Simulation summary

Q: What does DFT-HSE06 give for a substitutional ruthenium impurity at the indium site in cubic diindium trioxide (on the In site with 6 O neighbours at a mean 2.18 Å, net spin 2 μB at charge +1 and 1 μB at charge 0)?
A: The offset ΔQ of the potential energy curve minima for charge states +1 and 0 is 1.42 amu^½ Å and the maximum atomic displacement between charge states +1 and 0 is 0.13 Å.

Q: What does DD-PBE0 give for Cl_O in a-Ga$_{2}$O$_{3}$ (at an O site originally bonded to Ga at 1.81 Å, Ga at 1.89 Å, Ga at 1.90 Å) (remark: a learned potential made the glass; not checked against measurements; one site in one model; includes a lasting rearrangement of the glass)?
A: The reaction energy E$_{r}$ for occupying the vacant O site from ½Cl$_{2}$ (charge state going from 0 to +1, electron chemical potential at the CBM, negative if downhill) is 0.01 eV.

Q: What does HSE06-D3(BJ)//r2SCAN+rVV10 give for the reaction AlCl* + 2 F* → Al vacancy + AlF2Cl(g) at a top Al atom (originally bonded to 6 F) on six-coordinate site of α-AlF$_{3}$(01$\bar{1}$2) (1.92 nm² cell) (remark: not checked against measurements)?
A: The desorption energy (E$_{des}$) of the etch product is 5.21 eV.

Q: What does r2SCAN+rVV10 give for the reaction Se-Se + H2 → Se-H + H-Se of one molecule with one Se-Se bond in amorphous As2Se3 (mean over 3 typical bonds) (remark: barely checked against measurements; a learned potential made the glass; probably about 0.2 eV too low, to judge by coupled cluster on molecules; many such bonds gave no path)?
A: The TS energy (relative to the isolated molecule and bare glass) is 1.61 eV and the reaction barrier measured from the molecule's most stable state beside the bond is 1.23 eV.

Task: estimate the PBEsol ΔSCF on HSE06 geometries result for a Si atom (bonded to 3 Si at 2.37 to 2.48 Å; 2.1 Å from the defect's centre; 8.6 Å into the Si from the interface) at a Si vacancy (charge +1; spin moment 1 μB; 7.6 Å into the Si from the interface) in a stack of SiO$_{2}$ on Si(001) with 1.5% biaxial tension (remark: atoms' shifts narrowly missed their lab check; one small model of the interface; the frozen core made Si's shifts 12% too large in test molecules).
Answer: Si 2p chemical shift due to initial-state effects, relative to the same atom in the defect-free system 0.84 eV and core-hole screening contribution to the Si 2p shift with respect to the same atom in the absence of the defect -0.43 eV

Q: What does r2SCAN on HSE06 geometries give for F on O's site next to Sr on Zr's site in monoclinic ZrO2 (P21/c) (charge 0, spin 1/2, on the O site with 3 Zr at a mean 2.09 Å, about C1 symmetry, nucleus: O with 1 O at 2.09 Å and 4 Zr at 2.21 to 2.44 Å, 2.09 Å from the atom with the most spin) (remark: this charge is never the stable one)?
A: The C$_{Q}$(¹⁷O) is -6.19 MHz and the Voronoi spin population of the atom is 0.408 electrons.

Q: What does r2SCAN+rVV10 give for the reaction Mg-O-H* + Zr(NMe2)4 → Mg-O-Zr(NMe2)3* + HNMe2 (next cycle's ligand exchange; following O-H* + MgCp2 → O-Mg(C5H5)* + CpH and then O-Mg(C5H5)* + H2O → O-Mg(OH)* + CpH; the grafted Mg is bonded to two O and one OH of the surface) on α-cristobalite SiO2(101) with 4.9 single silanols per nm² (1.63 nm² cell) (remark: the starting surface has a lower form)?
A: The saddle-point distance R(H···N) of the bond formed in the reaction is 1.48 Å, the saddle-point distance R(Zr···O) of the bond formed in the reaction is 2.14 Å, the TS bond length of the scissile O-H bond is 1.10 Å, the TS bond length of the scissile Zr-N bond is 2.24 Å and the lower limit of the transition-state imaginary vibrational frequency is 491 1/cm.

Q: What does r2SCAN+rVV10 give for sphalerite-type GaN with Ca and Ge occupying 25% and 25% of the cation sublattice, respectively (stress-free, one quasi-random Ga24Ca12Ge12N48 cell)?
A: The Ga effective coordination number is 3.8, the mean Ga bond length is 1.957 Å, the Ge effective coordination number is 3.8, the mean Ge bond length is 1.884 Å, the Ca effective coordination number is 3.9 and the mean Ca bond length is 2.257 Å.

Q: What does DFT-PBEsol give for antipolar o-HfO$_{2}$ (Pbca) with 6.25% of cation sites occupied by Al and 3.12% by W (stress-free, one quasi-random Hf29Al2WO64 cell) (remark: not checked against measurements)?
A: The pseudocubic lattice parameter, shortest axis is 4.963 Å, the b$_{pc}$ (a$_{pc}$ ≤ b$_{pc}$ ≤ c$_{pc}$) is 5.028 Å and the largest of the three pseudocubic cell lengths is 5.190 Å.

Task: estimate the DFT-HSE06 result for a complex of one oxygen vacancy and 2 hydrogen atoms near the interface of orthorhombic-phase Hf$_{0.5}$Zr$_{0.5}$O$_{2}$(100) on amorphous SiO$_{2}$ (1.8 Å into the orthorhombic Hf0.5Zr0.5O2 from interface 1) (remark: one site in one model).
Answer: net spin moment of the cell at charge +2 0.00 Bohr magnetons

Task: estimate the HISS result for H interstitial close to the Ge(001)/HfO$_{2}$ interface (3.8 Å into the amorphous HfO2 from interface 1, the upper (001) face of Ge against HfO2, bonded to 1 O at charge +1, bonded to 3 Hf at charge -1) (remark: one site in one model; shallow levels aren't counted; includes a wider rearrangement of the stack; its depth differs with its charge).
Answer: charge state stable for all Fermi levels in the Ge band gap 1 e

Task: estimate the rev-vdW-DF2 result for atomic I adsorbed on Si-terminated tetragonal WSi2(112) precovered with 4.8 Cl per nm² (1.24 nm² cell) (remark: the surface itself rearranges; the layer rearranges into a higher form than its reference, and a lower one may exist).
Answer: net charge of the adsorbed species by Bader analysis -0.41 e, adsorption-induced work function change -0.24 eV and maximum harmonic vibrational wavenumber of the adsorbate 139 1/cm

Q: What does RPBE give for phosphorus diffusion along the CSL heterointerface of Cu(111) and N-terminated TaN(0001) in the WC structure (matched at 4:3 surface cells, rotated by 30°, TaN strained by -0.6% and -0.6%) (remark: the same calculation in r2SCAN missed its lab check; an idealized interface)?
A: The energy of substitutional P above the most favourable P configuration there is 0.00 eV and the excess energy of the P_Cu–V_Cu defect complex over the most favorable P state there is 0.09 eV.

Task: estimate the r2SCAN+rVV10 result for a single Co adatom on Ru(0001) with Ge in a quarter of its top layer (remark: not checked against measurements; the slab's magnetism may be an artefact; the added element's arrangement is assumed).
Answer: adatom migration barrier for hopping in the most favorable direction 0.307 eV and exchange-mechanism migration barrier of the adatom at the surface 1.029 eV

Q: What does DFT-r2SCAN give for w-AlN with 25% of the cation sites occupied by Mg and 25% by Zr (dopants in every other c-plane only) (stress-free, Al24Mg12Zr12N48 cell, uniform polarization reversal through the layered hexagonal structure) (remark: not checked against measurements)?
A: The ferroelectric switching barrier is 77.6 meV per formula unit, the E$_{reversed}$ − E$_{initial}$ (dopants fixed in place) is 0.0 meV per formula unit and the ½ΔP on switching, c-axis component is 111.6 μC/cm².

Task: estimate the harmonic transition-state theory on r2SCAN+rVV10//rev-vdW-DF2 result for CCHCHCHCC* → CCHCHCHC* + C* over the Si-terminated TiSi(210) surface, axes b < c < a (remark: the same calculation in rev-vdW-DF2 missed its lab check on barriers).
Answer: 200 °C forward rate constant, log10(k/s⁻¹) -0.1, 300 °C forward rate constant, log10(k/s⁻¹) 2.2 and 400 °C forward rate constant, log10(k/s⁻¹) 3.8

Task: estimate the DFT-PBEsol result for diffusion of the pair of substitutional Mo and a vacancy on Ti sites along the (011) twin boundary in C54 TiSi2 (with a the shortest axis and c the longest) (remark: not checked against measurements).
Answer: migration energy barrier in the [01$\bar{1}$] direction 4.44 eV

Task: estimate the one-shot HSE06 on r2SCAN+rVV10 orbitals and geometries result for a free-standing α-PbO$_{2}$-type (Pbcn) SnO$_{2}$(001) slab with 6 cation layers (indexed on a 4.7 × 5.7 × 5.2 Å cell, 2×1 cell, with 3 HF taken up on each face per 54 Å² cell) (remark: this method missed its lab check; sensitive to the arrangement of H; the k-mesh can miss a band edge).
Answer: bulk-referenced ionization potential (average of the two surfaces) 9.80 eV

Q: What does DFT-r2SCAN give for an interfacial N dangling bond backed by two Si and one Ga, with H added, in Si$_{3}$N$_{4}$ on the polar faces of Al$_{0.25}$Ga$_{0.75}$N (1.1 Å into the amorphous Si3N4 from interface 1, the metal face, (0001), of Al0.25Ga0.75N against Si3N4) (remark: one site in one model; a lower structure may be missing; not checked against measurements)?
A: The energy released on binding a free H atom, with the defect in charge state 0 both before and after is 4.03 eV, the hydrogen binding energy referenced to the isolated atom (Fermi energy at the center of the Al$_{0.25}$Ga$_{0.75}$N bandgap, positive if favorable) is 3.92 eV and the H binding energy E$_{b}$ (free-atom reference, positive if bound, E$_{F}$ at the Al$_{0.25}$Ga$_{0.75}$N CBM) is 2.47 eV.

Q: What does DFT-HSE06 give for a substitutional gallium impurity at the aluminum site next to a substitutional yttrium impurity at the aluminum site in α-aluminum(III) oxide (R$\bar{3}$c) (charge -1, spin 1/2, about C1 symmetry) (remark: this charge is never the stable one)?
A: The combined contribution of all aluminum atoms to the net spin magnetisation is 0.03 electrons, the combined contribution of all gallium atoms to the net spin magnetisation is 0.41 electrons, the combined contribution of all oxygen atoms to the net spin magnetisation is 0.49 electrons and the combined contribution of all yttrium atoms to the net spin magnetisation is 0.07 electrons.

Task: estimate the HISS result for Au on Si's site next to S on Si's site in diamond cubic Si (Fd-3m) (net spin 1 μB at charge 0 and 0 μB at charge -1) (remark: such barriers missed their lab check, and real ones can be far lower).
Answer: classical electron-capture energy barrier from the crossing of the configuration-coordinate curves, initial charge 0 0.02 eV, electron capture barrier from Marcus theory (initial charge state 0) 0.01 eV and hole capture barrier from Marcus theory (initial charge state -1) 1.78 eV

Q: What does r2SCAN molecular dynamics give for one impact of a neutral 50 eV Ar atom on monolayer hexagonal BN (h-BN), freestanding (incident at 75° from the normal, on a line that passes 1.75 Å from N at the top and 1.78 Å from B at the top, slab at 0 K, depths below the host's highest atom, negative above it) (remark: one trajectory, not a mean)?
A: The potential energy change at 26 fs is 0.69 eV, the potential energy change at 30.2 fs is 1.05 eV, the potential energy change at 40.4 fs is 2.91 eV, the potential energy change at 47.3 fs is 2.27 eV, the potential energy change at 69.3 fs is 2.68 eV and the potential energy change at 87 fs is 1.98 eV.

Task: estimate the rev-vdW-DF2//r2SCAN+rVV10 result for the reaction N2H4(g) + H* → N2H3* + H2(g) (exchange with a surface group; the molecule's H atom bonds to the surface group's H atom, and the rest of the molecule stays on the surface) at a surface Ga atom on otherwise clean GaN(10-10) (1.32 nm² cell) (remark: not checked against measurements).
Answer: ΔE‡ (from the adsorbed state) 1.86 eV, E$_{TS}$ relative to separated reactants -0.16 eV and activation energy of the reverse reaction starting from the adsorbed products 0.48 eV

Q: What does rev-vdW-DF2 give for an ordered monolayer of the phosphonic acid C7H9O3P (R-PO(OH)2 → RPO3H* + H*, R = benzyl, H* on a surface anion) on bare rutile TiO$_{2}$(110) (5.23 molecules per nm², 2 per cell) (remark: this kind of calculation missed its lab check; sensitive to the slab's thickness; such tilts were far too large; not every molecule is bonded to the surface; protons moved, so the layer isn't quite the equation's product)?
A: The tail tilt ⟨θ⟩ from the surface normal is 15 °.

Q: What does harmonic transition-state theory on optB88-vdW//rev-vdW-DF2 give for IrO(chd)* → Ir(chd)* + O* on the Ir(111) surface (chd: 1,3-cyclohexadiene) (remark: the same calculation in rev-vdW-DF2 missed its lab check on barriers; an adsorbate's ring lies on the surface, and has nearly left its metal)?
A: The 200 °C forward rate constant, log10(k/s⁻¹) is 10.1, the 300 °C forward rate constant, log10(k/s⁻¹) is 10.7 and the 400 °C forward rate constant, log10(k/s⁻¹) is 11.2.

Q: What does B2GP-PLYP-D3(BJ)//ωB97X-D3(BJ) give for dissociative ionization of gaseous Co(CF$_{3}$)(CO)$_{3}$ to Co(CO)$_{3}$⁺ + CF$_{3}$ + 2e⁻ by electron impact (remark: not checked against measurements; a ground state's spin is unsure)?
A: The thermochemical threshold at 0 K is 9.92 eV.

Q: What does r2SCAN-D4/SMD//B3LYP-D4 with no outer waters give for the aqueous conversion of [Cr(C2H8N2)2(H2O)2]³⁺ (octahedral, quartet, ligand bound by 4 amine N) to [Cr(C2H8N2)(C2H9N2)(OH)(H2O)2]³⁺ (octahedral, quartet, ligand bound by 3 amine N, protonated at amine N) (balanced by liquid water; ligand, in any protonation state: ethylenediamine) (remark: not checked against measurements)?
A: The change in standard Gibbs free energy at 25 °C is 6.7 kJ mol⁻¹.

Q: What does DFT-r2SCAN give for Cl on the Si site at the tetragonal MoSi$_{2}$(110)/N-terminated wurtzite AlN(000$\bar{1}$) coincidence interface (one solute atom per 0.71 nm², matched at 4:9 surface cells, rotated by 0.1°, AlN strained by -2.8% and -3.1%) (remark: this method missed its lab check; an idealized interface, with no sites tried inside the AlN; the conductor would break within itself first; the fracture surfaces are metastable; includes a transfer of charge that parted faces wouldn't have)?
A: The Δ(2γ_int) per solute atom in the Rice-Wang model, solute on the AlN fracture surface (negative = embrittling) is -1.32 eV and the change in work of separation per unit area, solute on the AlN fracture surface is -0.30 J/m2.

Task: estimate the rev-vdW-DF2 result for the reaction Ni(CH2CHCH2)(Cp)* → Ni(CH2CHCH)(Cp)* + H* on Ni/Si-terminated NiSi(111) precovered with 1.7 CH2CHCH2 per nm² (1.16 nm² cell) (remark: this method missed its lab check on clean surfaces' barriers).
Answer: activation energy from the adsorbed reactant 1.13 eV and transition-state energy relative to the gas-phase reactant -0.73 eV

Task: estimate the DFT-r2SCAN result for (La, Nb)-codoped t-ZrO$_{2}$ (P42/nmc) with dopants on 6.25% and 6.25% of cation sites, respectively (clamped to the polar phase's (001) plane at -2% biaxial strain, in its own lowest orientation, one quasi-random Zr28La2Nb2O64 cell) (remark: the same calculation in r2SCAN+rVV10 missed its lab check).
Answer: film energy relative to the polar orthorhombic phase (Pca2_1) film -8.4 meV per formula unit

Q: What does DFT-HSE06 give for S on O's site next to Sc on Hf's site in monoclinic HfO2 (P21/c) (in its lowest form at each charge) (remark: not checked against measurements)?
A: The Ω$_{rel}$ for q = -1 with E$_{F}$ at the valence-band maximum is 5.6 Å3, the defect relaxation volume in charge state -1 at E$_{F}$ = E$_{CBM}$ is 5.5 Å3, the dE_f/dε_∥ ((001) biaxial strain, tension positive, charge state -1, E$_{F}$ = E$_{VBM}$) is -290 meV/% and the slope of defect formation energy vs. tensile strain, uniaxial stress along [100], charge -1, Fermi level at the valence band edge is -55 meV/%.

Task: estimate the harmonic transition-state theory on rev-vdW-DF2 result for the reaction RuF5* + Si* → RuF4* + SiF* on Ru/Si-terminated CsCl-type RuSi(110) precovered with 14.4 Si per nm² (0.97 nm² cell) (remark: this method missed its lab check on clean surfaces' barriers; an adsorbed state may be short-lived; it may split as it lands; the surface itself rearranges; the barrier may be far too high, as the path may not begin at the reactant's lowest pose; the path may rise further; only an estimate, as no saddle converged; may be too fast, as any rise to the separated fragments isn't counted).
Answer: log10(k$_{f}$/s⁻¹) at 200 °C, per site at unit coverages -1.6, log10(k$_{f}$/s⁻¹) at 300 °C, per site at unit coverages 1.0 and log10(k$_{f}$/s⁻¹) at 400 °C, per site at unit coverages 2.9